Simulation summary

formula  system  functional  remark  initial-state O 1s core-level shift (CLS) from the mean O binding energy in the defect-free film [eV]  initial-state O 1s core-level shift (CLS) from the same atom's binding energy in the pristine structure [eV]
low-density a-InGaZnO4 model with ρ = 4.75 g·cm⁻³  O atom (neighbours Ga at 1.84 Å (which has 4 O), Zn at 1.88 Å (3 O), Ga at 1.98 Å (3 O); 3.1 Å from the defect) at an O vacancy (charge 0; the missing O was bonded to 1 Ga and 2 Zn; nearest metals Ga at 1.5 Å, Zn at 1.7 Å, Zn at 2.8 Å, In at 3.1 Å and Ga at 3.6 Å)  DFT (r2SCAN)  not checked against measurements; a learned potential made the glass; with the core hole its sign may differ  0.67  -0.58